DFT results

the gas-phase dipolar dissociation e⁻ + Re(OH) → Re⁺ + OH⁻ + e⁻ was studied in CCSD(T)//ωB97X-D3(BJ) (remark: not checked against measurements; includes a large, rough spin-orbit shift), where its thermochemical threshold energy at 0 K equals 9.35 eV.
An O atom (bonded to 2 Ga and 2 Zn; 2.53 Å from the defect) at interstitial H (charge +1; as a hydroxyl; nearest metals Zn at 2.4 Å, Ga at 2.4 Å, Ga at 2.5 Å, Ga at 2.5 Å and Zn at 2.6 Å) in amorphous indium gallium zinc oxide with an atomic ratio of In:Ga:Zn = 1:3:6 was studied in r²SCAN (remark: such values missed their lab check; a learned potential made the glass; includes a lasting rearrangement of the glass), where its quadrupole coupling C_Q of ¹⁷O equals 2.78 MHz and its field-gradient asymmetry η equals 0.34.